Formula  Space group  System  Theory  Remark  Result
O vacancy with added S near the amorphous Al2O3/amorphous In3GaZn2O8 interface  -  0.4 Å into the amorphous Al2O3 from interface 1  HISS  one site in one model; a lower structure may be missing; not checked against measurements  binding energy of S relative to a free S atom (positive if bound), charge state +2 before and after binding 0.65 eV; energy gain on capture of a free S atom (positive if bound), Fermi level at the a-In3GaZn2O8 conduction band minimum 2.54 eV
Sb(NH2)2 → Sb(NH2) + NH2 (gas phase)  -  -  CCSD(T)//ωB97X-D3(BJ)  not checked against measurements; a ground state's spin is unsure  bond dissociation energy D_0 2.58 eV
polar orthorhombic (Pca21) Hf0.5Zr0.5O2 with uncompensated vacancies on 3.12% of the O sites  -  (111) film at +2% biaxial strain, one quasi-random Hf16Zr16O62 cell, single domain, axis 1 the long one and 3 along the polarization as counted from fluorite  DFT-r2SCAN  not checked against measurements  stiffness coefficient C11 291 GPa; stiffness coefficient C22 364 GPa; stiffness coefficient C33 349 GPa; stiffness coefficient C23 107 GPa; stiffness coefficient C13 73 GPa; stiffness coefficient C12 103 GPa
AuAl2  Fm-3m  jump of one host Al atom into a neighboring Al vacancy, 3.01 Å jump with fractional vector 0, 0, 0.5  DFT-PBEsol  not checked against measurements  saddle-point energy relative to the initial state 0.96 eV
the reaction AlHF* → AlH* + F* on Mo(110)  -  -  r2SCAN+rVV10//rev-vdW-DF2  the same calculation in rev-vdW-DF2 missed its lab check  reaction barrier measured from the adsorbed reactant 1.13 eV
rutile TiO2 with 2 Sc for Ti and 1 O vacancy in 8 formula units  -  lowest arrangement found, (110) film clamped to the lattice of SnO2, space group Cm, the ideal rutile cell's axes a ≤ b  r2SCAN+rVV10  not checked against measurements; for one orientation of the dopants; undoped rutile TiO2 comes out much too soft; includes local shifts around the defects  average a-axis polar displacement of titanium atoms 0.038 Å; avg. Ti polar shift ∥ b 0.022 Å; mean Ti polar displacement along the c axis 0.000 Å
polar o-phase (Pca21) HfO2 containing uncompensated O vacancies at a site concentration of 3.12%  -  (111) film at -2% biaxial strain, Hf32O62 cell, uniform polarization reversal with oxygen crossing the cation planes, through Pbcm  DFT (LDA)  the same calculation in r2SCAN+rVV10 missed its lab check; real films switch at far lower fields  Ec (intrinsic, max. path slope, forward) 15.1 MV/cm; ideal coercive field from the steepest point of the switching energy profile, backward 15.1 MV/cm
substitutional Si on the Ru site at the Σ7(321)[-111] symmetric tilt grain boundary in CsCl-type RuAl  -  3.0 solute atoms per nm²  PBEsol + Landauer transport  the same calculation in r2SCAN missed its lab check on pure metals' clean boundaries; the solute changed the boundary's structure; may not be converged  increase in resistance-area product over the clean boundary 0.63 fΩ m²; Sharvin-corrected specific resistance 1.70 fΩ m²; mean electron reflectivity 70.0 %; Landauer conductance per unit area 0.4112 ×10¹⁵ S/m²
w-GaN:Sc with Sc at 50% of cation sites, filling adjacent (0001) cation layers successively  -  stress-free, Ga24Sc24N48 cell, lowest unconstrained path found for polarization reversal in 48 formula units  r2SCAN+rVV10  not checked against measurements  ferroelectric switching barrier 77.1 meV per formula unit
Co atom inserted into amorphous InGaZnO4  -  charge +2, Fermi level at mid-gap, mean over cells' lowest sites  DD-PBE0 on r2SCAN geometries  not checked against measurements; a learned potential made the glass  dissolution energy with respect to a free Co atom -6.40 eV
S at the Σ9 (221)[1-10] symmetric tilt grain boundary in fcc Rh  -  interstitial, 1.15 solute atoms per nm²  r2SCAN + Landauer transport  this method missed its lab check on pure metals' clean boundaries; may not be converged  increase in resistance-area product over the clean boundary 0.034 fΩ m²; Sharvin-corrected specific resistance 0.438 fΩ m²; mean electron reflectivity 49.7 %; Landauer conductance per unit area 1.135 ×10¹⁵ S/m²
AlN (wurtzite, P6_3mc)  -  (0001) film at +2% biaxial strain, uniform polarization reversal through the layered hexagonal structure  DFT (LDA)  not checked against measurements  ferroelectric switching barrier 252.0 meV per formula unit
W(NtBu)2(NMe2)2 adsorbed on bare TiN(100)  -  coverage 0.56 per nm², intact  r2SCAN+rVV10  -  surface deformation energy 0.78 eV; E(adsorbate in adsorbed geometry) − E(relaxed free adsorbate) 3.17 eV; interaction energy of adsorbate and substrate frozen in their adsorbed geometries -7.16 eV; dispersion component of the adsorption energy from the nonlocal correlation functional -1.42 eV
Y,Gd-codoped polar orthorhombic (Pca2_1) ZrO2 with Y on 6.25% and Gd on 6.25% of the cation sites and compensating vacancies on 3.12% of the O sites  -  stress-free, one quasi-random Zr28Y2Gd2O62 cell  DFT (LDA)  not checked against measurements; a more distorted form of the stress-free polar phase is lower  average ion-clamped dielectric constant ε∞ 5.29
Al(110) + 2.2 F/nm² (adsorbed on the bare surface)  -  removal of one surface atom as AlF(g), 0.90 nm² cell  r2SCAN+rVV10  not checked against measurements; an upper bound  removal energy at the easiest site found, with any ligands taken from the surface 2.38 eV
native cobalt oxide, modelled as wurtzite CoO(0001) with 5.7 bridging OH/nm²  -  butylphosphonic acid adsorbed, 1.40 nm² cell, gas at 10 Pa  transition-state theory on optB88-vdW//r2SCAN+rVV10  not checked against measurements; this method nearly closes the oxide's gap  log₁₀ of the equilibrium fractional surface coverage of the undissociated molecule at 250 °C, reactions excluded 0.0